Crystal & Space group & Case & Theory & Remark & Result \\
\hline
Ba2CuNiO4 & C2/m & -1% biaxial strain in the (001) plane & HSE & - & frequency of the lowest Γ-point optical mode (negative values denote imaginary frequencies) 19.51 1/cm \\
CaBiSbTiO6 & R3 & - & r²SCAN & - & crystallographic density Dx 5.904 g cm⁻³; average nearest-neighbor distance 2.035 Å; unit-cell edge length a 5.805 Å; c-axis length 14.88 Å; average distance d_avg from Sb to the 3 nearest atoms 2.096 Å \\
PtAu4 & I4/m & +1.5% biaxial strain in the (100) plane & PET-OMAD-S (machine-learned potential) & - & elastic strain energy 2.044 meV per atom; mean in-plane stress (negative in compression) 1.382 GPa \\
ScLuB2O6 & R-3 & -0.5% uniaxial strain along [0001] & PET-OMat-S (machine-learned potential) & without LO-TO splitting & top zone-centre optical mode 1200 1/cm \\